a mean-field microkinetic model on rev-vdW-DF2 (worse than guessing on published processes) predicts that thermal ALD cycle RhH(PF₃)₄/purge/O₂/purge/NH₃/purge for Rh growth on Rh(111) (doses: 10 Pa for 2 s then 100 Pa for 10 s then 100 Pa for 10 s, with 5 s purges) (remark: this model missed its lab check; no growth of Rh; that may be false, as this functional puts deposition too far uphill; the precursor alone deposits more if its residues can form a compound) has a net per-cycle Rh growth at 400 °C of 0.038 atoms/nm².